Simulation summary

| compound | space group | method | colour CIELAB (L*) | colour CIELAB (a*) | colour CIELAB (b*) | colour CIELAB (C*) |
|---|---|---|---|---|---|---|
| BaGeSb | P-6m2, No. 187 | r2SCAN+rVV10 | 69 | 0.00 | -9 | 9 |